{"formula": "SrPdZnSn₂", "sg": "P4/nmm", "case": "(100) slab, 9.1 Å thin film", "xc": "DFT-r2SCAN", "workfunction [eV]": 3.9}
{"formula": "Sc₃PdO", "sg": "I4/mcm", "xc": "DFT-PBEsol", "lowest ω_opt(Γ) (< 0 if imaginary) [cm^-1]": -50.50}
{"formula": "Mg₂NiCoSb₂", "sg": "Ibam", "xc": "DFT-r2SCAN", "cell volume per atom [A^3/atom]": 18}
{"formula": "RbGeSbBr₆", "sg": "P312", "xc": "DFT-PBEsol", "lattice constant a [Å]": 7.169, "length of lattice vector c [Å]": 7.583}
{"formula": "LiUN₂", "sg": "I4₁/amd", "case": "(001) slab, 11.0 Å thin film", "xc": "DFT (LDA)", "workfunction [eV]": 2.2}
{"formula": "Zr2BiAs", "sg": "P63/mmc", "case": "Sb substituting for Bi, 1 in 8", "xc": "HISS", "near-Fermi-level density of states (DOS, window half-width ≈ 0.4 eV) [states/eV per atom]": 0.233}
{"formula": "SnGe₄C", "sg": "Cm", "xc": "DFT-r2SCAN", "lattice constant a [Å]": 12.81, "cell parameter along the b axis [Å]": 3.825, "length of lattice vector c [Å]": 5.489, "β (conventional cell) [°]": 114.8}
{"formula": "NaLi₂BiBr₆", "sg": "R3", "case": "neutral bismuth self-interstitial, 40-atom simulation cell, with respect to the elemental phases", "xc": "DFT-PBEsol", "formation enthalpy [eV]": 2.3}